RuCo (P2/m)
functional: DFT-PBE
lattice parameter a: 4.432 Å
unit-cell edge length b: 2.609 Å
c-axis length: 6.359 Å
ρ: 10.84 g/cc
average distance from each atom to its closest neighbor: 2.538 Å
conventional unit cell angle β: 90.32 °